crystal & space group & theory & remark & result \\
\hline
Mg3ZnO4 & Imm2 & HSE06 & - & calculated direct gap E$_{g}$,dir 4.581 eV \\
CaHfSb$_{2}$ & R3m & HSE06 & without LO-TO splitting & highest optical phonon frequency at Γ 191 cm^-1 \\